Calculated properties

crystal  system  method  remark  thermochemical threshold at 0 K [eV]
appearance of Cl⁺ from gaseous SiCl2(NH3) under electron impact (co-products: SiCl(NH3) + 2 e⁻)  -  ωB97M-V//ωB97X-D3(BJ)  not checked against measurements  17.54
the gas-phase dissociative electron attachment e⁻ + Nb(NH2)5 → Nb(NH2)4⁻ + NH2  -  PBE0-D3(BJ)//ωB97X-D3(BJ)  not checked against measurements; a ground state's spin is unsure  3.08
gas-phase dissociative electron attachment e⁻ + InMe2(OH) → InMe2 + OH⁻  -  ωB97M-V//ωB97X-D3(BJ)  not checked against measurements  2.29
the gas-phase ion-pair formation e⁻ + BCl2(OH) → BCl(OH)⁺ + Cl⁻ + e⁻  -  B2GP-PLYP-D3(BJ)//ωB97X-D3(BJ)  not checked against measurements  8.58
gas-phase ion-pair formation e⁻ + SiMe3(tBu) → SiMe3⁻ + tBu⁺ + e⁻  -  r2SCAN-D4//ωB97X-D3(BJ)  not checked against measurements  9.20
electron-impact ion-pair formation from gas-phase SiF2(SH) yielding SiF2⁺ and SH⁻  -  ωB97M-V//ωB97X-D3(BJ)  not checked against measurements  10.12
gas-phase dissociative electron attachment e⁻ + GaF3(SMe2) → GaF2(SMe2)⁻ (as loosely held pieces) + F  -  B2GP-PLYP-D3(BJ)//ωB97X-D3(BJ)  not checked against measurements  3.24
gas-phase dissociative electron attachment e⁻ + n-C5H12 → CH3CH2CHCH2CH3 + H⁻  parent molecule: pentane  ωB97M-V//ωB97X-D3(BJ)  not checked against measurements  3.39
gas-phase dissociative ionization e⁻ + Mo(EtCp)(NO) → Mo(EtCp) + NO⁺ + 2 e⁻  -  r2SCAN-D4//ωB97X-D3(BJ)  not checked against measurements; a ground state's spin is unsure  13.44
gas-phase reaction e + AuCl → Au⁺ + Cl + 2e  -  CCSD(T)//ωB97X-D3(BJ)  not checked against measurements  12.04
gas-phase dissociative electron attachment e⁻ + AsH2(NHtBu) → AsH2 + NHtBu⁻  -  ωB97M-V//ωB97X-D3(BJ)  not checked against measurements  1.76
dissociative electron capture by gaseous NiF3 to give NiF2 + F⁻  -  B2GP-PLYP-D3(BJ)//ωB97X-D3(BJ)  not checked against measurements; an electronic state is unsure  -1.76
gas-phase electron-impact dissociative ionization e + Pd(O2CH)2 → Pd(O2CH)⁺ + O2CH + 2e  -  B2GP-PLYP-D3(BJ)//ωB97X-D3(BJ)  not checked against measurements; spin-contaminated  12.66
gas-phase dissociative electron attachment e⁻ + SeCl(NEtMe) → Se(NEtMe) + Cl⁻  -  CCSD(T)//ωB97X-D3(BJ)  not checked against measurements  -0.98
gas-phase ion-pair dissociation e⁻ + (SiF3)2O → SiF3OSiF2⁺ (rearranged) + F⁻ + e⁻  parent molecule: hexafluorodisiloxane  CCSD(T)//ωB97X-D3(BJ)  not checked against measurements  12.07
gas-phase ion-pair formation e⁻ + RhCp(CNMe) → Rh(CNMe)⁺ + Cp⁻ + e⁻  CNMe: methyl isocyanide  PBE0-D3(BJ)//ωB97X-D3(BJ)  not checked against measurements; a ground state's spin is unsure  7.71
the gas-phase dissociative ionization e⁻ + WF6(NHMe2) → WF6⁺ + HNMe2 + 2 e⁻  -  B2GP-PLYP-D3(BJ)//ωB97X-D3(BJ)  not checked against measurements  14.48
the gas-phase dissociative electron attachment e⁻ + ZrI2 → ZrI + I⁻  -  PBE0-D3(BJ)//ωB97X-D3(BJ)  not checked against measurements; a ground state's spin is unsure  0.87
the gas-phase dissociative ionization e⁻ + RuH2(CO)2 → RuH2(CO)⁺ (rearranged) + CO + 2 e⁻  -  CCSD(T)//ωB97X-D3(BJ)  not checked against measurements; a ground state's spin is unsure  9.92
gas-phase OH⁺ formation via e⁻ + YO(OH) → YO + OH⁺ + 2e⁻  -  CCSD(T)//ωB97X-D3(BJ)  not checked against measurements  17.48
gas-phase dissociative electron attachment e⁻ + PhCOOH → C7H5O2⁻ (SMILES [O]C(=O)c1ccccc1) + H  parent molecule: benzoic acid  PBE0-D3(BJ)//ωB97X-D3(BJ)  not checked against measurements  1.08
dissociative electron capture by gaseous MoF5(SH) to give MoF4(SH) + F⁻  -  PBE0-D3(BJ)//ωB97X-D3(BJ)  not checked against measurements  -0.29
gas-phase dissociative ionization e⁻ + MoMeF4 → MoF4⁺ + CH3 + 2 e⁻  -  CCSD(T)//ωB97X-D3(BJ)  not checked against measurements  11.42
dissociative electron capture by gaseous CF3COOH to give CF3CO2 + H⁻  parent molecule: trifluoroacetic acid  ωB97M-V//ωB97X-D3(BJ)  not checked against measurements  4.09